Calculated properties

Task: estimate the rVV10 result for BiSb3Se6 (space group Pm).
Answer: Se-site bond distance averaged over the first neighbor shell 2.974 Å

Q: What does DFT-PBEsol give for SrSe4 (space group C2/c)?
A: The Se-site bond distance averaged over the first neighbor shell is 2.476 Å.

Task: estimate the r2SCAN+D3(BJ) result for ordered Hf0.5Ti0.5Se3 (space group Pm).
Answer: Se-site bond distance averaged over the first neighbor shell 2.612 Å

Task: estimate the hybrid DFT (HSE06) result for BiSbSe3 (space group P21/m).
Answer: Se-site bond distance averaged over the first neighbor shell 2.947 Å